Simulation summary

compound & symmetry & case & theory & result \\
\hline
La₃Al₄Ge₆ & P-3m1 & (10-13) surface, top layer Al, then Al and LaGe₂ & r2SCAN & outer atoms move out from slab middle (Al) -0.58 Å \\
GdMn4Al8 & I4/mmm & (110) surface, ending in half a plane of Mn over 2 Al & r2SCAN & outer atoms move out from slab middle (Mn) -0.04 Å \\